First-principles data

* SbSe2 [C2/m, monoclinic]: HSE12 calculated E_g 1.51 eV
* Hg2As3Br [C2/c, monoclinic]: r2SCAN+D3(BJ) (remark: doubtful: it includes the strain energy of another functional's geometry) enthalpy of formation -0.25 eV per atom
* LaPd2Sb2 [Cmme], Ca substituting for La, 1 in 6: r²SCAN electronic density of states near the Fermi level (within about 0.4 eV) 0.396 states/eV per atom
* (010) Au3In2Sb surface [Cmcm, orthorhombic], 11.1 Å film: r2SCAN+SOC calculated E_g 0.00 eV
* HfPt3Se8 [C2/m, monoclinic], two-dimensional crystal, 2 layers: HSE12s+SOC calculated E_g 1.06 eV
* (11-20) GaBAs2 surface [P3m1, trigonal], 3.7 Å film: PBEsol+D3(BJ) ionization potential (IP) 5.25 eV
* PtAg2Cu3 [Cm]: r²SCAN electronic density of states near the Fermi level (within about 0.4 eV) 0.303 states/eV per atom
* Hf3Sc3Ru4Ga2 [I4/mmm, tetragonal]: HSE06 mean atomic volume 17.2 A^3/atom
* Ba2GeBi2 [C2/m], Ca substituting for Ba (10-fold site), 1 in 12: PET-MAD-S 1.6 (machine-learned potential) energy of substitution 0.82 eV
* KYIn2Cl6 [R3, rhombohedral], substitutional Zr impurity at the Y site (Zr_Y), 1 in 4: MS1 total spin moment m_s of the cell 0.998 μB, largest atomic spin magnetic moment 0.706 μB
* NbRhNi4 [F-43m], Co substituting for Rh, 1 in 4: BEEF-vdW electronic density of states near the Fermi level (within about 0.4 eV) 1.189 states/eV per atom, degree of spin polarisation around E_F -21.85 %, total spin moment m_s of the cell 5.246 μB, largest atomic spin magnetic moment 1.651 μB
* K2MoO3S [P-1], Se substituting for S, 1 in 4: PBEsol (remark: doubtful: it relaxed to a cell whose proportions differ from the given one's by over 8%) energy of substitution 0.41 eV
* SrCa3Rh [R-3m, rhombohedral]: HISS electronic density of states near the Fermi level (within about 0.4 eV) 0.620 states/eV per atom
* LaIrZn [Pnma], (010) surface, 8.3 Å film: HSE03 (remark: doubtful: it includes the strain energy of another functional's geometry) surface formation energy 1.11 J m-2
* Pd4Te [P-421c], (110) surface, 7.6 Å film: PBEsol surface formation energy 1.31 J m-2
* VSnO2 [R-3m, rhombohedral]: PBEsol (remark: without LO-TO splitting) highest Γ-point phonon frequency 490 1/cm
* Ti2NbPd8 [C2/m, monoclinic]: v2-sregTM calculated E_g 0.00 eV
* Ga5AlP5Sb [Pmm2, orthorhombic], neutral missing P atom (v_P) (site 4 of 5), 24-atom cell, from the pure elements: r²SCAN E_form 3.07 eV
* (110) In2GeS surface [I-42d, tetragonal], 4.2 Å film: r²SCAN ionization potential (IP) 5.19 eV
* TiTaMo2Co12 [P-6m2, hexagonal], neutral Ta on the Mo site (Ta_Mo), 48-atom cell, from the pure elements: HSE06 (remark: doubtful: it includes the strain energy of another functional's geometry) E_form -1.46 eV
* (110) Mo3Cr4 surface [I4/mmm, tetragonal], 4.2 Å film: PBEsol work function φ 4.64 eV
* Rb3NiO2, slab model of the (100) surface, about 9 Å thick: HISS largest atomic spin magnetic moment 0.934 μB
* ScSbSe2Te [P1]: ωB97X calculated maximum gap around the Fermi energy 5.522 eV, calculated electronic gap between occupied and empty levels 5.522 eV
* YbCuAs2 [P4/nmm, tetragonal], substitutional Sn impurity at the As site (Sn_As) (8-fold site), 1 in 16: r²SCAN (remark: doubtful) a 3.922 angstrom, average nearest-neighbor distance at the 8-coordinate dopant site 2.981 angstrom
* SrCuBi [R3m, rhombohedral], substitutional Ag impurity at the Cu site (Ag_Cu) (7-fold site), 1 in 8: mBEEF electronic density of states near the Fermi level (within about 0.4 eV) 0.172 states/eV per atom
* SbPbF7 [P-1, triclinic], substitutional Sn impurity at the Pb site (Sn_Pb), 1 in 4: PET-OMat-S (machine-learned potential) (remark: doubtful: it includes the strain energy of another functional's geometry) energy of substitution 0.40 eV
* (110) Pb3Sn2S3Se2 surface [I4mm, tetragonal], 8.9 Å film: PBEsol ionization potential (IP) 4.19 eV
* (110) Pd4Cu5 surface [I4/mmm, tetragonal], 11.3 Å film: WC calculated E_g 0.00 eV
* NbMoSe2Te2 [P-6m2], Sb substituting for Nb, 1 in 4: r²SCAN electronic density of states near the Fermi level (within about 0.4 eV) 0.425 states/eV per atom
* MgCd2Se3 [P1], Bi substituting for Se (site 1 of 6), 1 in 12: r²SCAN (remark: doubtful: the moment doesn't fit the electron count, so bands are partly filled on this k-mesh) total spin moment m_s of the cell 0.778 μB, largest atomic spin magnetic moment 0.258 μB
* Fe2Co3Ga [P-3m1]: r²SCAN enthalpy of formation -0.27 eV per atom
* SrPdZnGe2 [I-4m2, tetragonal], substitutional Pt impurity at the Pd site (Pt_Pd), 1 in 5: rVV10 (remark: doubtful: it includes the strain energy of another functional's geometry) energy of substitution -0.10 eV